* barium manganese vanadium oxide (Ba2MnVO6) (Fm-3m, No. 225), P = 10 GPa: PET-OMat-S (machine-learned potential) V/N 12.2 Å³/atom
* cubic Laves phase Co2Ta: mBEEF total magnetic moment per atom 0.95 μB per atom
* TaV5Rh2 intermetallic (P-4m2, No. 115), (001) plane strained biaxially by -1%: BEEF-vdW (remark: doubtful: the average over energy may be far from the value at the Fermi level itself, and can even change the other way) electronic DOS in a window of about ±0.2 eV centered on the Fermi energy 0.874 states/eV per atom
* MnRu2Li intermetallic (R-3m, No. 166), P = 6 GPa: PBEsol relative change in volume ΔV/V0 -2.620 %
* MgO7Pb2Si2 (P-421m, No. 113): SevenNet-0 (machine-learned potential) (remark: without LO-TO splitting) highest-frequency Γ mode without LO–TO splitting 991 cm⁻¹
* Li5Si (P-62m): PBEsol electronic DOS in a window of about ±0.2 eV centered on the Fermi energy 0.304 states/eV per atom
* Cu3AuSn6 intermetallic (R-3m, No. 166), -3% axial strain in the [0001] direction: HSE06 V/N 21.6 Å³/atom
* tin titanium selenide (SnTiSe4) (P-42c, No. 112): PBEsol calculated bandgap 0.00 eV
* lanthanum gold selenide (LaAuSe2) (Pc, No. 7), at the lattice parameters of LaAuS2: HSE06 (remark: doubtful: a control may not isolate what it is meant to, or may not be quite as described) calculated minimum vertical band gap 2.356 eV
* PdNi2CuIn6 (Pm): SevenNet-0 (machine-learned potential) Hill-averaged shear modulus GH 15.92 GPa, Hill-averaged Young's modulus 45.06 GPa, Hill-averaged Poisson ratio 0.415, longitudinal sound velocity vl (polycrystalline) 3.595 km/s, S-wave velocity of the polycrystalline material 1.371 km/s, Debye temperature ΘD from the average sound velocity 173.1 K
* LiMnBi intermetallic (P4/nmm, No. 129), at the lattice parameters of LiMnSb: r²SCAN calculated bandgap 0.00 eV
* sodium gold telluride (Na3AuTe2) (I4132, No. 214): SevenNet-0 (machine-learned potential) V/N 32.5 Å³/atom